Crystal, System, Method, Remark, Result
reaction Ru(tmm)(CO)3* → Ru(tmm)(CO)2* + CO* on Ru(0001), tmm: trimethylenemethane, harmonic transition-state theory on r2SCAN+rVV10//rev-vdW-DF2, the same calculation in rev-vdW-DF2 missed its lab check on barriers; the saddle is mainly another motion than the bond's breaking, lg(k_fwd/s⁻¹) at 200 °C 8.8; lg(k_fwd/s⁻¹) at 300 °C 9.4; lg(k_fwd/s⁻¹) at 400 °C 9.9; base-10 logarithm of the per-site reverse rate constant in s⁻¹ at 300 °C and unit coverages 2.0; reactive sticking coefficient at 300 °C (log10) 0.0
cleavage of adsorbed SiI into coadsorbed I and Si on an Mo(110) surface with a preexisting Si coverage of 16.9 nm⁻², slab area 1.12 × 10⁻¹⁴ cm² per cell, harmonic transition-state theory on rev-vdW-DF2, "this method missed its lab check on clean surfaces' barriers; the surface itself rearranges; the barrier may be too high, as the path starts above the reactants' lowest state; the saddle has no imaginary mode on a rigid slab", lg(k_fwd/s⁻¹) at 200 °C 8.7; lg(k_fwd/s⁻¹) at 300 °C 9.5; lg(k_fwd/s⁻¹) at 400 °C 10.0